As2 Zr3, thin (001)-oriented layer, around 10 angstroms thick, outermost zirconium swapped out for tantalum; WC; density of electronic states g(E) within roughly 0.2 eV on either side of the Fermi level 0.792 states/eV per atom
In2 Mg1 Rh3(10-10) slab (space group P-3m1), 15.5 Å thick layer; DFT-LDA; density of electronic states g(E) within roughly 0.2 eV on either side of the Fermi level 0.406 states/eV per atom
Hf2CrN3 (space group I4/mmm); DFT (PBEsol); density of electronic states g(E) within roughly 0.2 eV on either side of the Fermi level 0.350 states/eV per atom; spin polarization near E_F 6.09 %; shear modulus (VRH average) 150.1 GPa; Young's modulus (Voigt–Reuss–Hill average) 374.8 GPa; C11 450.9 GPa; C12 167.4 GPa
Rh1 Si1 Ti1, thin (100)-oriented layer, around 12 angstroms thick, outermost titanium swapped out for niobium; r2SCAN meta-GGA; density of electronic states g(E) within roughly 0.2 eV on either side of the Fermi level 0.592 states/eV per atom; spin polarization near E_F 11.75 %; largest local magnetic moment (spin contribution) 0.531 μB
Bi1 Cs2 F6(111) slab (space group Fm-3m), 10.7 Å thick layer; r2SCAN meta-GGA; density of electronic states g(E) within roughly 0.2 eV on either side of the Fermi level 0.550 states/eV per atom
Au2 In3 Pt1 Y3 (space group P-62m); DFT-LDA; density of electronic states g(E) within roughly 0.2 eV on either side of the Fermi level 0.494 states/eV per atom
Mg1 Ni2 Si2(100) slab (space group I4/mmm), 9.5 Å thick layer; HSE06 hybrid DFT; density of electronic states g(E) within roughly 0.2 eV on either side of the Fermi level 0.301 states/eV per atom
Ga1 Mg3(111) slab (space group Pm-3m), 10.0 Å thick layer; r2SCAN meta-GGA (remark: doubtful); density of electronic states g(E) within roughly 0.2 eV on either side of the Fermi level 0.330 states/eV per atom
V2WFe (space group Fm-3m), (110) surface, 8.3 Å film; r2SCAN meta-GGA (remark: doubtful); density of electronic states g(E) within roughly 0.2 eV on either side of the Fermi level 0.845 states/eV per atom
Cu2 Hf1 Sc3(110) slab (space group P4mm), 4.5 Å thick layer; r2SCAN meta-GGA; density of electronic states g(E) within roughly 0.2 eV on either side of the Fermi level 0.815 states/eV per atom; spin polarization near E_F 17.45 %; largest local magnetic moment (spin contribution) 0.136 μB
Mg1 Ni1 Sc1(110) slab (space group P4/mmm), 9.0 Å thick layer; HSE06 hybrid DFT; density of electronic states g(E) within roughly 0.2 eV on either side of the Fermi level 0.554 states/eV per atom
Co1 Mn1 Rh1 Si1(110) slab (space group F-43m), 4.1 Å thick layer; DFT (PBEsol); density of electronic states g(E) within roughly 0.2 eV on either side of the Fermi level 0.756 states/eV per atom; spin polarization near E_F 3.55 %; largest local magnetic moment (spin contribution) 3.615 μB
Au3 Ge1 Sc4(10-10) slab (space group R-3m), 6.8 Å thick layer; r2SCAN+SOC; density of electronic states g(E) within roughly 0.2 eV on either side of the Fermi level 0.646 states/eV per atom
Co3 Ga2 Mn1(010) slab (space group Cmmm), 5.9 Å thick layer; HSE06 hybrid DFT (remark: doubtful: the cells may be in different spin or electronic states, so their differences needn't come from the stated change); density of electronic states g(E) within roughly 0.2 eV on either side of the Fermi level 0.214 states/eV per atom; spin polarization near E_F 11.78 %
Ge1 Ni3 Pd2 Si3 (space group Amm2); HSE06 hybrid DFT; density of electronic states g(E) within roughly 0.2 eV on either side of the Fermi level 0.250 states/eV per atom
SrMg4Ag2 (space group P42/mnm), (001) surface, 11.4 Å film; DFT (PBEsol) (remark: doubtful); density of electronic states g(E) within roughly 0.2 eV on either side of the Fermi level 0.484 states/eV per atom
B1 Ni2 Pd1(001) slab (space group Cmcm), 10.0 Å thick layer; EV93; density of electronic states g(E) within roughly 0.2 eV on either side of the Fermi level 0.661 states/eV per atom
Mn1 Mo1 V2(110) slab (space group F-43m), 6.2 Å thick layer; r2SCAN meta-GGA; density of electronic states g(E) within roughly 0.2 eV on either side of the Fermi level 1.135 states/eV per atom
Ni1 Sc1 Sn1, thin (100)-oriented layer, ≈10-Å-thick layer; DFT (PBEsol); density of electronic states g(E) within roughly 0.2 eV on either side of the Fermi level 0.617 states/eV per atom
Au3 Cu1 In1(001) slab (space group P2_1/c), 12.5 Å thick layer; r2SCAN meta-GGA (remark: doubtful); density of electronic states g(E) within roughly 0.2 eV on either side of the Fermi level 0.278 states/eV per atom
Ca2 Mg4 Zn1, thin (0001)-oriented layer, thickness t ≈ 15 Å (ordered-cell indices), Ag substitution at the outermost Mg sites; HSE06 hybrid DFT (remark: doubtful); density of electronic states g(E) within roughly 0.2 eV on either side of the Fermi level 0.488 states/eV per atom
Mg1 Pd4 Sc1 Sn2(11-20) slab (space group R-3m), 9.1 Å thick layer; DFT (PBEsol); density of electronic states g(E) within roughly 0.2 eV on either side of the Fermi level 0.529 states/eV per atom
Y2C electride (space group R-3m); r2SCAN meta-GGA (remark: doubtful: the average over energy may be far from the value at the Fermi level itself, and can even change the other way); density of electronic states g(E) within roughly 0.2 eV on either side of the Fermi level 0.772 states/eV per atom
C1 Mo2 N1 Ta2 (space group P-3m1); DFT (PBEsol); density of electronic states g(E) within roughly 0.2 eV on either side of the Fermi level 0.532 states/eV per atom; shear modulus (VRH average) 126.2 GPa; Young's modulus (Voigt–Reuss–Hill average) 328.6 GPa; C11 442.6 GPa; C12 170.4 GPa; C13 201.4 GPa